{"formula": "V2Pt3Se5Te5", "sg": "Cm, no. 8", "case": "2D form, thickness of 2 layers", "xc": "r²SCAN+rVV10", "density of states within about 0.2 eV of the Fermi level [states/eV per atom]": 0.202, "spin polarisation near the Fermi level [%]": 30.08, "largest spin moment on one atom [μB]": 1.372}
{"formula": "RhCo(0 0 1) slab", "sg": "P2/m, no. 10", "case": "6.3 Å slab", "xc": "DFT (LDA)", "density of states within about 0.2 eV of the Fermi level [states/eV per atom]": 1.601, "spin polarisation near the Fermi level [%]": -14.40, "largest spin moment on one atom [μB]": 1.768}
{"formula": "LaPt", "case": "slab model of the (110) surface, roughly 13 Å in thickness, outermost La sites occupied by Gd", "xc": "HISS", "density of states within about 0.2 eV of the Fermi level [states/eV per atom]": 0.453, "spin polarisation near the Fermi level [%]": 3.72, "largest spin moment on one atom [μB]": 7.058}
{"formula": "BaRh2Sb", "sg": "R-3m", "case": "(10-10) surface, 5.2 Å film", "xc": "r²SCAN+rVV10", "density of states within about 0.2 eV of the Fermi level [states/eV per atom]": 0.784}
{"formula": "Zr4TiZn", "sg": "P4/mmm, no. 123", "xc": "DFT-HSE06", "density of states within about 0.2 eV of the Fermi level [states/eV per atom]": 0.943}
{"formula": "CaRh2Ge2(1 0 0) slab", "sg": "P4/nmm, no. 129", "case": "8.4 Å slab", "xc": "r²SCAN+SOC", "density of states within about 0.2 eV of the Fermi level [states/eV per atom]": 0.379}
{"formula": "Pd5Zn", "sg": "P-62m", "case": "(10-10) surface, 8.2 Å film", "xc": "DFT-r2SCAN", "density of states within about 0.2 eV of the Fermi level [states/eV per atom]": 1.553}
{"formula": "YCuIn", "sg": "P-62m", "case": "(10-10) surface, 6.4 Å film", "xc": "DFT-PBEsol", "density of states within about 0.2 eV of the Fermi level [states/eV per atom]": 1.051}
{"formula": "Ca2Pd2In3", "case": "slab model of the (110) surface, thickness ≈ 8 Å, indices referred to the ordered cell, Sr substituted for the outermost Ca", "xc": "BEEF-vdW", "density of states within about 0.2 eV of the Fermi level [states/eV per atom]": 0.530}
{"formula": "SrPd2Ga", "sg": "P63/mmc, no. 194", "xc": "r²SCAN+SOC", "density of states within about 0.2 eV of the Fermi level [states/eV per atom]": 0.433}
{"formula": "TbScGe", "case": "slab model of the (001) surface, roughly 8 Å in thickness, outermost Tb sites occupied by Lu", "xc": "DFT-r2SCAN", "density of states within about 0.2 eV of the Fermi level [states/eV per atom]": 1.298}
{"formula": "MnNi3Zn2", "sg": "P-3m1", "case": "(10-10) surface, 7.0 Å film", "xc": "DFT-PBEsol", "density of states within about 0.2 eV of the Fermi level [states/eV per atom]": 0.578, "spin polarisation near the Fermi level [%]": -15.90, "largest spin moment on one atom [μB]": 3.730}